[r2SCAN, from the Fermi surface] CoNi7Si8 (P-1): ⟨ħω_p⟩ = 3.87 eV
[r2SCAN, from the Fermi surface] FeAl6 (Cmcm): ⟨ħω_p⟩ = 3.23 eV
[r2SCAN, from the Fermi surface] Cu2HfIn (P63/mmc): ⟨ħω_p⟩ = 3.80 eV
[r2SCAN, from the Fermi surface] U2Al3Si (R-3m): ⟨ħω_p⟩ = 3.11 eV
[r2SCAN, from the Fermi surface] Co3AlSi5 (C2/c): ⟨ħω_p⟩ = 4.97 eV
[r2SCAN, from the Fermi surface] Ni3Rh2 (Immm): ⟨ħω_p⟩ = 6.03 eV
[r2SCAN, from the Fermi surface] Fe2Co2Al7 (C2/m): ⟨ħω_p⟩ = 3.42 eV
[r2SCAN, from the Fermi surface] Mn2Ni (Immm): ⟨ħω_p⟩ = 4.78 eV
[r2SCAN, from the Fermi surface] Hf2Ta2Al3 (P6/mmm): ⟨ħω_p⟩ = 3.29 eV
[r2SCAN, from the Fermi surface] GdIrIn (P-62m): ⟨ħω_p⟩ = 2.48 eV
[r2SCAN, from the Fermi surface] Co2Si-type Ni2Ge: ⟨ħω_p⟩ = 4.16 eV
[r2SCAN, from the Fermi surface] CaTi4Rh5 (P4/mmm): ⟨ħω_p⟩ = 3.01 eV